We ran rev-vdW-DF2 on a cluster of 6 Sb atoms on the 2×1-reconstructed Si(100) surface with one H adsorbed on each dimer atom (most stable configuration found, no reaction with the surface) (remark: the same calculation in r2SCAN+rVV10 missed its lab check; rests on an intact structure that is metastable against reacting with the surface) and found that its cluster binding energy per atom vs. separated adatoms on the surface (positive = bound) is 2.03 eV, its detachment energy of one atom to an isolated adatom is 2.65 eV, its average binding energy per atom of the supported cluster, free-atom reference (positive = bound) is 2.51 eV, its reaction energy for dissociation into adsorbed fragments of 4 and 2 atoms is 1.39 eV and its reaction energy for dissociation into adsorbed fragments of 3 and 3 atoms is 2.85 eV.
We ran r2SCAN+rVV10 on Sb_5/Ge(100)-p(2×2), clean, asymmetric dimers (most stable configuration found, no reaction with the surface) (remark: this method missed its lab check; may include a change of the surface itself; the intact adatom is only metastable) and found that its cluster binding energy per atom vs. separated adatoms on the surface (positive = bound) is 0.46 eV and its detachment energy of one atom to an isolated adatom is -0.03 eV.
We ran RPBE on a 5-atom Co cluster on bare CoSi2(111), ending in a Si-Co-Si trilayer (most stable configuration found, no reaction with the surface) (remark: the same calculation in r2SCAN+rVV10 missed its lab check; the flat form isn't level) and found that its cluster binding energy per atom vs. separated adatoms on the surface (positive = bound) is -0.64 eV, its detachment energy of one atom to an isolated adatom is -1.82 eV, its E/atom above the bulk metal is 0.12 eV, its average binding energy per atom of the supported cluster, free-atom reference (positive = bound) is 4.23 eV and its reaction energy for dissociation into adsorbed fragments of 3 and 2 atoms is -0.23 eV.
When Mn_6 cluster on the clean MgO(100) surface (most stable configuration found, no reaction with the surface) is calculated with GGA-PBEsol (remark: the same calculation in r2SCAN+rVV10 missed its lab check; a cluster changed between flat and heaped in this method), the cluster binding energy per atom vs. separated adatoms on the surface (positive = bound) is 1.33 eV, the detachment energy of one atom to an isolated adatom is 1.84 eV, the average binding energy per atom of the supported cluster, free-atom reference (positive = bound) is 2.38 eV, the reaction energy for dissociation into adsorbed fragments of 4 and 2 atoms is 2.96 eV and the reaction energy for dissociation into adsorbed fragments of 3 and 3 atoms is 3.53 eV.